* ordered Hf$_{0.5}$Zr$_{0.5}$O$_{2}$ in Pc, complex formed by Sr incorporated on the Hf sublattice and Ti incorporated on the Hf sublattice (Sr$_{\mathrm{Hf}}$–Ti$_{\mathrm{Hf}}$), polar orthorhombic phase, Hf and Zr in alternate (001) planes, charge -1, spin 1/2, about C1 symmetry, nucleus: Ti with 6 O at 1.77 to 2.22 Å, part of the defect, 3.87 Å from the atom with the most spin: DD-PBE0 on HSE06 geometries (remark: this charge is never the stable one) net spin on the atom (in its Voronoi cell) 0.000 electrons
* A-type La$_{2}$O$_{3}$, complex formed by N incorporated on the O sublattice and N incorporated on the O sublattice (N$_{\mathrm{O}}$–N$_{\mathrm{O}}$), charge +1, spin 1/2, on the O site with 6 La at a mean 2.73 Å and the O site with 4 La at a mean 2.39 Å, about Cs symmetry, nucleus: La with 6 O at 2.33 to 2.86 Å and 2 N at 2.50 to 2.94 Å, 2.94 Å from the atom with the most spin: r2SCAN on HSE06 geometries (remark: this charge is never the stable one) net spin on the atom (in its Voronoi cell) 0.044 electrons
* cassiterite (SnO$_{2}$), Cr incorporated on the Sn sublattice (Cr$_{\mathrm{Sn}}$), charge +1, spin 1/2, about D2h symmetry, nucleus: Sn with 6 O at 2.06 to 2.09 Å, 5.87 Å from the atom with the most spin, mean of 4 alike: HSE06 (remark: the ground state is unsure) net spin on the atom (in its Voronoi cell) 0.000 electrons
* monoclinic HfO2 in P21/c, Ti on Hf's site next to interstitial Li, charge 0, spin 1/2, about C1 symmetry, nucleus: Ti with 7 O at 2.02 to 2.41 Å and 1 Li at 2.31 Å, part of the defect and with the most spin: DD-PBE0 on HSE06 geometries net spin on the atom (in its Voronoi cell) 0.873 electrons
* BN in F-43m, Be on B's site next to a vacancy of N, charge +1, spin 1/2, about C3v symmetry, nucleus: B with 4 N at 1.55 to 1.57 Å, 2.57 Å from the atom with the most spin, mean of 3 alike, the higher in isotropic coupling's size of 2 such: HSE06 net spin on the atom (in its Voronoi cell) 0.004 electrons, net s spin on the atom (in its PAW sphere) 0.001 electrons, net p spin on the atom (in its PAW sphere) 0.002 electrons
* baddeleyite (ZrO$_{2}$), complex formed by N incorporated on the O sublattice and Ti incorporated on the Zr sublattice (N$_{\mathrm{O}}$–Ti$_{\mathrm{Zr}}$), charge +2, spin 1/2, on the O site with 3 Zr at a mean 2.09 Å, about C1 symmetry, nucleus: Zr with 7 O at 2.02 to 2.29 Å, 3.07 Å from the atom with the most spin: PBEsol on HSE06 geometries net spin on the atom (in its Voronoi cell) 0.015 electrons
* 3C-SiC in F-43m, Al on Si's site next to B on C's site, 3C polytype, charge -1, spin 1/2, about C3v symmetry, nucleus: Si with 3 C at 1.89 to 1.91 Å and 1 B at 1.91 Å, 1.91 Å from the atom with the most spin, mean of 3 alike: PBEsol on HSE06 geometries net spin on the atom (in its Voronoi cell) 0.019 electrons
* GaAs, complex formed by Si incorporated on the As sublattice and an As vacancy defect (Si$_{\mathrm{As}}$–Vac$_{\mathrm{As}}$), charge -1, spin 1/2, about C1 symmetry, nucleus: Ga with 3 As at 2.48 to 2.49 Å, with the most spin: r2SCAN on HSE06 geometries (remark: this charge is never the stable one) net spin on the atom (in its Voronoi cell) 0.398 electrons
* AlN, Os incorporated on the Al sublattice (Os$_{\mathrm{Al}}$), charge +2, spin 1/2, about Cs symmetry, nucleus: N with 1 Os at 1.94 Å and 3 Al at 1.94 to 1.95 Å, 1.94 Å from the atom with the most spin: r2SCAN on HSE06 geometries net spin on the atom (in its Voronoi cell) 0.021 electrons
* diamond cubic Si in Fd-3m, Au on Si's site next to interstitial Fe, charge +1, spin 1, about Cs symmetry, nucleus: Au with 4 Si at 2.33 to 2.49 Å and 1 Fe at 2.59 Å, part of the defect, 2.59 Å from the atom with the most spin: HSE06 (remark: may be spin-contaminated) net spin on the atom (in its Voronoi cell) -0.189 electrons, net s spin on the atom (in its PAW sphere) 0.004 electrons, net p spin on the atom (in its PAW sphere) -0.079 electrons, net d spin on the atom (in its PAW sphere) -0.063 electrons
* cubic Y2O3 in Ia-3, Hf on Y's site next to N on O's site, charge -1, spin 1/2, on the Y site with 6 O at a mean 2.28 Å, about C1 symmetry, nucleus: Hf with 1 N at 2.03 Å and 5 O at 2.09 to 2.35 Å, part of the defect, 3.58 Å from the atom with the most spin: DD-PBE0 on HSE06 geometries net spin on the atom (in its Voronoi cell) 0.004 electrons
* zinc-blende GaP in F-43m, Pt on Ga's site, charge -2, spin 1/2, about Cs symmetry, nucleus: P with 1 Pt at 2.32 Å and 3 Ga at 2.33 to 2.34 Å, 2.32 Å from the atom with the most spin: HSE06 net spin on the atom (in its Voronoi cell) 0.189 electrons, net s spin on the atom (in its PAW sphere) 0.021 electrons, net p spin on the atom (in its PAW sphere) 0.086 electrons, net d spin on the atom (in its PAW sphere) 0.002 electrons
* InP, complex formed by Si incorporated on the In sublattice and an interstitial H atom (Si$_{\mathrm{In}}$–H$_{\mathrm{i}}$), charge +1, spin 1/2, about C3v symmetry, nucleus: In with 4 P at 2.55 to 2.56 Å, 6.23 Å from the atom with the most spin, mean of 3 alike: PBEsol on HSE06 geometries (remark: this charge is never the stable one) net spin on the atom (in its Voronoi cell) 0.005 electrons
* zincblende Si$_{0.5}$Ge$_{0.5}$, Ir incorporated on the Si sublattice (Ir$_{\mathrm{Si}}$), an ordered alloy, charge 0, spin 1/2, about C3v symmetry, nucleus: Ge with 4 Si at 2.40 to 2.41 Å, 6.13 Å from the atom with the most spin, mean of 3 alike: r2SCAN on HSE06 geometries net spin on the atom (in its Voronoi cell) 0.017 electrons
* beta-Ga$_{2}$O$_{3}$ in C2/m, complex formed by In incorporated on the Ga sublattice and Zn incorporated on the Ga sublattice (In$_{\mathrm{Ga}}$–Zn$_{\mathrm{Ga}}$), charge 0, spin 1/2, on the Ga site with 4 O at a mean 1.84 Å and the Ga site with 6 O at a mean 2.00 Å, about Cs symmetry, nucleus: Ga with 6 O at 1.88 to 2.10 Å, 4.35 Å from the atom with the most spin, mean of 2 alike: HSE06 net spin on the atom (in its Voronoi cell) 0.000 electrons
* diamond-cubic Ge in Fd-3m, Sn on Ge's site next to interstitial H, at the measured lattice, charge 0, spin 1/2, about C3v symmetry, nucleus: Sn with 4 Ge at 2.60 to 2.84 Å, part of the defect and with the most spin: DD-PBE0 on HSE06 geometries (remark: this charge is never the stable one; sensitive to the k-mesh) net spin on the atom (in its Voronoi cell) 0.237 electrons